Simulation summary

Q: What does r2SCAN+rVV10 give for the removal of one surface atom as AlCl(g) on Cl-covered Al(110) at a coverage of 8.9 Cl atoms/nm², starting from the clean surface (0.90 nm² cell) (remark: not checked against measurements; a rebuilt layer, which a real surface needn't reach; an upper bound)?
A: The energy cost of removal at the easiest site found, with any ligands abstracted from the surface is 2.29 eV.